DFT results

Calculations on a Na-for-Sr substitution next to a Na-for-Sr substitution in tetragonal TiSrO3 (space group I4/mcm) (charge -1, spin 1/2, about C1 symmetry, nucleus: Na with 8 O at 2.54 to 2.85 Å, part of the defect, 2.83 Å from the atom with the most spin) with HSE (remark: this charge is never the stable one; some of the distortion may be the host's own) yield a ²³Na NQCC of 0.83 MHz, an asymmetry of the EFG tensor of 0.06 and a site spin magnetisation (Voronoi-cell integration) of 0.000 electrons.